When RhPdNiAl (space group No. 216) is calculated with TM, the average DOS within approximately ±0.2 eV of the Fermi level is 1.053 states/eV per atom, the average electron speed at the Fermi level is 1.732 10⁵ m/s, the spin polarisation near the Fermi level is -75.44 % and the highest spin moment of any atom is 0.713 μ_B.

We ran MS2 on S_Se in 1T-hafnium diselenide (1 out of 18) (remark: doubtful: it includes the strain energy of another functional's geometry) and found that its energy of substitution is -0.41 eV.